With DFT-PBEsol, we obtain for vanadium-site cobalt (Co_V) (12-fold site) in B2 V3 [P4/mbm, #127] (1 of 18 replaced) a substitution energy of 0.50 eV. With DFT-HSE06, we obtain for lanthanum lutetium oxide [R-3, #148] a volume of 15.6 Å³ per atom. With r2SCAN+SOC, we obtain for an Au1 Ca6 Sb2(10-10) slab [P-62m, #189] (21.3 Å thick film) (remark: doubtful: the k-mesh, or the interpolation on it, may be too coarse) a density of states within about 0.2 eV of the Fermi level of 0.293 states/eV per atom. Calculations on aluminum-site lead (Pb_Al) (site 1 of 3) in Al9 Mg5 [R-3m, #166] (1 of 36 replaced) with DFT-HSE06 yield a substitution energy of 0.58 eV. Calculations on a neutral missing zirconium atom (Va_Zr) (site 2 of 3) in Hf1 N5 V1 Zr3 [I4mm, #107] (calculated in a cell of 50 atoms) with r2SCAN+rVV10 (remark: not the ground state) yield a density of states within about 0.4 eV of the Fermi level of 0.331 states/eV per atom, a spin polarisation near the Fermi level of 28.77 %, a net spin moment of the cell of 11.34 μB and a largest spin moment on one atom of 1.979 μB. With DFT-HSE06, we obtain for an Al3 In2 P5(11-20) slab [R3m, #160] (6.0 Å thick film) a theoretical band gap of 1.18 eV. Calculations on a Ba2 Ca1 Sr1(11-20) slab [R3m, #160] (8.3 Å thick film) with DFT-PBEsol (remark: doubtful: the cells may differ in a second way, such as a distortion that only some of them made, so their differences needn't come from the stated change) yield a surface energy of 0.41 J/m². With DFT-r2SCAN, we obtain for a SC16 gallium arsenide(001) slab (3.5 Å thick film) a surface energy of 0.33 J/m². When GaAs (F-43m) is measured, the surface energy is 0.87 J/m² ((110) face, fracture energy, fracture experiments). With MACE-MPA-0 (machine-learned potential), we obtain for O4 Pd1 Pt1 Rh2 [P2/m, #10] an energy of mixing from RhPdO2 and RhPtO2 in the R-3m structure of 21.00 meV/atom. Calculations on a Ge1 Ru1 Si1(001) slab [P4/nmm, #129] (10.7 Å thick film) with HISS+SOC (remark: doubtful) yield a work function of 4.79 eV. Calculations on a neutral Cu vacancy in Ti2WCu [P4/mmm] (32-atom cell) with DFT-PBEsol yield a density of states within about 0.4 eV of the Fermi level of 0.979 states/eV per atom. With DFT-PBEsol, we obtain for vanadium-site tantalum (Ta_V) (site 1 of 3) in Mo1 Ru1 V6 [P4/mmm, #123] (1 of 24 replaced) a substitution energy of 0.37 eV.